Calculated properties

Task: estimate the rev-vdW-DF2 result for the reaction Ru(cymene)(chd)* → Ru(chd)* + cymene* on Ru(0001) precovered with 5.0 H per nm² (1.59 nm² cell, chd: 1,3-cyclohexadiene, cymene: p-cymene) (remark: this method missed its lab check on clean surfaces' barriers; the search may have missed a lower arrangement of the layer; any barrier to entering the layer is left out; DFT didn't follow the whole path).
Answer: TS energy vs. gas-phase reactant -0.67 eV

Q: What does optB88-vdW//rev-vdW-DF2 give for CH3CH2I* → CH3CHI* + H* on Cp-precovered Ir(111) (1.9 Cp/nm²) (surface cell area 1.61 nm²) (remark: the same calculation in rev-vdW-DF2 missed its lab check on clean surfaces' barriers; the layer has a lower arrangement that the search missed; any barrier to entering the layer is left out; further bonds break past the saddle)?
A: The TS energy vs. gas-phase reactant is 0.12 eV.

Task: estimate the RPBE//rev-vdW-DF2 result for SiH(CH3)3* dissociation to Si(CH3)3* + H* on N(CH3)2/Mo(110) with 4.5 N(CH3)2 species/nm² (surface cell area 1.12 nm²) (remark: the layer rearranges into a higher form than its reference, and a lower one may exist).
Answer: TS energy vs. gas-phase reactant 2.97 eV

Task: estimate the RPBE//rev-vdW-DF2 result for the reaction Cu(Me-amd)* → Cu* + Me-amd* on Al-terminated θ-CuAl2(001) precovered with 16.4 H per nm² (1.46 nm² cell, Me-amd: N,N'-dimethylacetamidinate) (remark: the saddle has no imaginary mode on a rigid slab; the surface itself rearranges; the layer rearranges into a higher form than its reference, and a lower one may exist; the search may have missed a lower arrangement of the layer; may include a further rebuilding of the surface).
Answer: TS energy vs. gas-phase reactant -2.37 eV

Task: estimate the RPBE//rev-vdW-DF2 result for the reaction Rh(EtCp)(chd)* → Rh(chd)* + (EtCp)* on Rh(211) precovered with 1.1 (EtCp) per nm² (1.78 nm² cell, chd: 1,3-cyclohexadiene) (remark: DFT didn't follow the whole path).
Answer: TS energy vs. gas-phase reactant 0.21 eV